- Si (Fd-3m), Ir replacing Si at a full screw dislocation, Burgers vector 1/2⟨110⟩, line along ⟨110⟩, core structure: glide set, reconstructed with a double period, one defect per 15.4 Å of line: HSE06 on r2SCAN geometries (remark: not checked against measurements) thermodynamically stable defect charge state at the core, midgap Fermi level -1 e, ground-state charge of the defect in bulk material away from the dislocation, E_F at the middle of the band gap 1 e, charge transition level ε(0/-1) at the dislocation core, relative to the bulk VBM 0.27 eV, bulk defect level (+1/0) above E_v 0.61 eV, bulk defect level (0/-1) above E_v 0.93 eV